First-principles data

| Crystal | Symmetry | System | Functional | Result |
|---|---|---|---|---|
| In₆AlGaPtO₈ | #216 | - | SevenNet-l3i5 (machine-learned potential) | Hill shear modulus 34.53 GPa; VRH-averaged elastic modulus E 94.51 GPa; highest zone-center phonon frequency of the computed cell 548.1 1/cm; mixing energy relative to In₆Ga₂PtO₈ and In₆Al₂PtO₈ in the Fm3̄m structure -0.758 meV atom⁻¹; Poisson's ratio ν_H in the Hill approximation 0.368; polycrystalline P-wave velocity 4.841 km/s |
| MgLaPd₂Zn | #119 | (100)-oriented surface, 8.0 Å thick layer | r2SCAN+SOC | calculated bandgap 0.00 eV |
| Be₂La₂O₅ | #15 | - | GW (G0W0@r2SCAN) | calculated largest eigenvalue gap in the neighborhood of the Fermi level 6.731 eV; calculated energy gap between occupied and unoccupied states 6.731 eV |
| ZrNbCo₄ | #216 | Ta on the Zr site (Ta(Zr)), 1-in-4 replacement | DFT (PBEsol) | density of electronic states g(E) within roughly 0.4 eV on either side of the Fermi level 1.387 states/eV per atom; electron spin polarization in an energy window around E_F -7.81 %; total spin magnetic moment of the cell 4.139 Bohr magnetons; max. atomic spin moment m_s 0.306 Bohr magnetons |